Simulation summary

| Crystal | Space group | Case | Theory | Energy of formation [eV] |
|---|---|---|---|---|
| YScN₂ | Pmmm, No. 47 | neutral Y vacancy defect (site 1 of 2), 24-atom cell, from the pure elements | MACE-MPA-0+D3(BJ) (machine-learned potential) | 8.51 |